intermetallic Ag2NiCu (No. 123) by PET-OMat-S (machine-learned potential) => formation energy 0.2 eV per atom
intermetallic V2CrFe (No. 225) by PBEsol => formation energy -0.2 eV per atom
titanium gallium oxide Ti2GaO (No. 160) by RPA@r2SCAN => formation energy -1.5 eV per atom
GaSc3N4 (C2/m) by RPA@r2SCAN => formation energy -1.6 eV per atom
intermetallic Ni3Sn2Pb (No. 155) by r2SCAN+rVV10 => formation energy -0.1 eV per atom
W3Mo3Al2 (R32) by r²SCAN => formation energy -0.2 eV per atom
TlHfS2Cl (P21/m) by PET-OMAD-S (machine-learned potential) => formation energy -1.4 eV per atom
CdAgRhH6 (F-43m) by PET-OMAD-S (machine-learned potential) => formation energy 0.0 eV per atom